## zinc-blende MgSe in F-43m, W substituting for Mg, 1 in 27
PBEsol results
computed widest gap near the Fermi level: 1.591 eV
computed gap between filled and empty levels: 0.000 eV
experiment: undoped MgSe (zinc blende, F-43m): band gap = 4.05 eV (300 K)

## YScCu2O4 in P-3m1, Ag_Cu, site fraction 1/8
HSE06 results
computed widest gap near the Fermi level: 3.657 eV
computed gap between filled and empty levels: 3.657 eV

## BaGaAlS4 in P4/nbm
HSE06 results
computed widest gap near the Fermi level: 3.821 eV
computed gap between filled and empty levels: 3.821 eV

## BaMnP2S8 in P-3, Ti_P, site fraction 1/6
HSE06 results
remark: doubtful: the result may have an error that comes from the set-up or the analysis
computed widest gap near the Fermi level: 0.715 eV

## Mg3Zn3S2Te4 in P1, Cu_Mg (next to 2 S and 2 Te), site fraction 1/9
PBEsol results
remark: doubtful: the moment doesn't fit the electron count, so bands are partly filled on this k-mesh
computed widest gap near the Fermi level: 1.176 eV
computed gap between filled and empty levels: 0.000 eV

## Hg2Zn2SeTe3 in P-4m2, Sb_Zn, site fraction 1/8
HSE06 results
computed widest gap near the Fermi level: 0.696 eV
computed gap between filled and empty levels: 0.000 eV

## In3Ga2Al3As8 in Cm
OFR2 results
computed widest gap near the Fermi level: 0.381 eV
computed gap between filled and empty levels: 0.381 eV

## K3In2Br5 in I4/mmm, In_K[0] (site 1 of 2), 30-site supercell
HSE06 results
computed widest gap near the Fermi level: 2.367 eV
computed gap between filled and empty levels: 2.367 eV

## SrY2F8 in C2, O_F (site 3 of 4), site fraction 1/24
PBEsol results
remark: doubtful
computed widest gap near the Fermi level: 4.686 eV

## CsKCdSn in Amm2
PBE0 results
computed widest gap near the Fermi level: 1.188 eV
computed gap between filled and empty levels: 1.188 eV

## ZrSn3S6Se2 in P3m1
HSE06+D3(BJ) results
computed widest gap near the Fermi level: 1.179 eV
computed gap between filled and empty levels: 1.179 eV

## chalcopyrite CuAlSe2 in I-42d, Ag substituting for Al, 1 in 8
r2SCAN+D3(BJ)-ATM results
computed widest gap near the Fermi level: 1.410 eV
computed gap between filled and empty levels: 0.000 eV
experiment: undoped CuAlSe2 (I-42d): band gap = 2.72 eV (298 K, direct)